GGA-PBEsol run on TaWGeSi3 (P4mm), +0.8% biaxial strain in the (100) plane (remark: without LO-TO splitting) finished: top optical phonon = 376 cm-1
rVV10 run on SeO2 (P42/mbc) (remark: without LO-TO splitting) finished: top optical phonon = 868 cm-1
BEEF-vdW run on V2W (Fmmm) finished: volume = 14.3 Å³/atom
HSE run on SrPdGa (P-6m2) (remark: doubtful: it includes the strain energy of another functional's geometry) finished: energy of formation = -0.70 eV/atom
GGA-PBEsol run on NiAu4Ag (P4/mmm), [100]–[001] shear strain: +1.5% finished: density of states within about 0.2 eV of the Fermi level = 0.464 states/eV per atom, energy relative to the unstrained cell = 0.615 meV/atom, shear stress = 0.839 GPa
LDA run on Ba2Ag2In (Immm) finished: density of states within about 0.2 eV of the Fermi level = 0.680 states/eV per atom
GGA-PBEsol run on K3LuBr6 (C2/m), at the lattice parameters of K3LaBr6 finished: lowest optical phonon at the zone centre (negative if imaginary) = 14.63 cm⁻¹, mean electronic relative permittivity = 2.733, long-wavelength refractive index (mean over directions) = 1.653
r²SCAN run on BaMgPH (P3m1) finished: volume = 21.3 Å³/atom
GGA-PBEsol run on Ag2CoAl3 (P4/mmm) finished: energy of formation = -0.25 eV/atom
HSE run on CuAgGe2N2O2 (Pm) finished: energy of formation = -0.54 eV/atom
GGA-PBEsol run on ZnY4Se7 (Cm) finished: bulk modulus = 68 GPa
HSE run on Y3LiAl2 (P4/mmm) finished: elastic constant C44 = 50.61 GPa, Poisson's ratio (Hill average) = 0.203, longitudinal speed of sound in a polycrystal = 5.064 km/s, transverse speed of sound in a polycrystal = 3.092 km/s, elastic Debye temperature = 351.5 K
r²SCAN run on Cu5AgO2 (Cm) finished: highest zone-centre vibration of the computed cell = 538.0 cm⁻¹
HISS run on HfTa2NbC4 (Pmmm), at the lattice parameters of VTa2NbC4 finished: theoretical band gap = 0.00 eV
r²SCAN run on palladium monoselenide (PdSe) (P42/mmc), under 6 GPa finished: resistivity times mean free path, ρλ (in the basal plane) = 96.22 10⁻¹⁶ Ω m², resistivity times mean free path, ρλ (along c) = 47.89 10⁻¹⁶ Ω m²
GGA-PBEsol run on AuAlS2 (C2/c), -0.75% (001) biaxial strain finished: energy relative to the unstrained cell = 0.795 meV/atom, mean in-plane stress, positive in tension = -0.914 GPa
SevenNet-l3i5 (machine-learned potential) run on SnGe3C4 (Amm2) finished: volume = 13.7 Å³/atom
PET-OMAD-S (machine-learned potential) run on TiMoC (Pmn21) finished: lowest optical phonon at the zone centre (negative if imaginary) = 151.2 cm⁻¹
r²SCAN+SOC run on Au2In2SnSb (R3m) finished: energy of formation = -0.15 eV/atom
GGA-PBEsol run on PtAg2In (I-4m2) (remark: doubtful: it relaxed to a cell whose proportions differ from the given one's by over 8%) finished: elastic Debye temperature = 209.8 K
r²SCAN run on Ba2ScHfO6 (Fm-3m) finished: energy of formation = -3.35 eV/atom
HSE run on Sn2Ge2STe3 (R3m), +3% (0001) biaxial strain finished: theoretical smallest direct gap = 0.792 eV
HSEsol run on TiNbRu3Ga (Amm2), uniaxial [001] strain of +3%, laterally clamped finished: theoretical band gap = 0.00 eV
MACE-MPA-0 (machine-learned potential) run on Cd4SnSb (P4/mmm) (remark: doubtful: the cell is unstable against strain in DFT) finished: elastic constant C11 = 43.27 GPa, elastic constant C12 = 25.17 GPa, elastic constant C13 = 32.25 GPa, elastic constant C33 = 42.50 GPa, elastic constant C44 = -3.77 GPa